Formula  Case  Theory  Remark  Shift of the vacuum level from the unmodified surface (against the potential deep in the slab) [eV]
H-saturated 4H-SiC(000-1) (one H on each topmost C) after 1.0 HF/nm² of adsorption  0.98 nm² supercell  RPBE//r2SCAN+rVV10  a rebuilt layer, which a real surface needn't reach; on the hexagonally stacked one of this polytype's two terraces; r2SCAN+rVV10 missed its lab check on level shifts  0.51
diamond(100)-(2×1), with one H on each dimer atom, after replacing 4.0 H per nm² by Br  1.01 nm² supercell  rev-vdW-DF2//r2SCAN+rVV10  r2SCAN+rVV10 missed its lab check on level shifts  1.39
initially bare tetragonal SrTiO3(001), SrO-ended, after adsorbing 0.8 HBr per nm²  1.21 nm² cell  r2SCAN+rVV10  -  1.26
reconstruction of the F-bearing fluorinated (-111) facet of m-ZrO2, with 3.0 O removed per nm² and 2 F put in place of each  1.33 nm² supercell  rev-vdW-DF2//r2SCAN+rVV10  a rebuilt layer, which a real surface needn't reach  -0.15
fluorinated rutile GeO2(110) with 5.6 terminal F/nm² and 5.6 bridging F/nm², plus 1.9 adsorbed HF/nm²  1.07 nm² supercell  RPBE//r2SCAN+rVV10  sensitive to the slab's thickness  0.27
(2×1)-reconstructed Ge(100) with one H on every dimer atom after H→Cl exchange of 0.8 per nm²  1.28 nm² supercell  HSE06//r2SCAN+rVV10  r2SCAN+rVV10 missed its lab check on level shifts  0.32
initially clean Si(100)-p(2×2) with buckled dimers after adsorption of 3.4 N atoms per nm²  1.18 nm² supercell  rev-vdW-DF2//r2SCAN+rVV10  a rebuilt layer, which a real surface needn't reach; r2SCAN+rVV10 missed its lab check on level shifts  -0.13
initially bare α-MoO3(010), after replacing 3.1 O per nm² by S  1.29 nm² cell  HSE06//r2SCAN+rVV10  the slab may be too thin  -0.70
GaN(10-10) with one NH2 on each top Ga and one H on each top N, after adsorption of 4.1 HF per nm²  0.99 nm² supercell  HSE06//r2SCAN+rVV10  -  -0.20
H/Si0.5Ge0.5(100)-p(2×2) (buckled dimers) at 6.5 H nm⁻², from the clean surface  1.23 nm² supercell  r2SCAN+rVV10  one random arrangement of the alloy; this method missed its lab check on level shifts  -0.32
hydroxylated MgO(111) with 1.1 of its 13.1 bridging OH groups per nm² replaced by Br  0.92 nm² supercell  rev-vdW-DF2//r2SCAN+rVV10  -  1.32
slab of AlN(0001) passivated with OH on ¾ of its uppermost Al atoms and H2O on the remaining ¼, at an added HCl coverage of 4.0 per nm²  1.00 nm² supercell  RPBE//r2SCAN+rVV10  a rebuilt layer, which a real surface needn't reach; the polar slab has an unscreened field; the starting surface has a lower form  1.01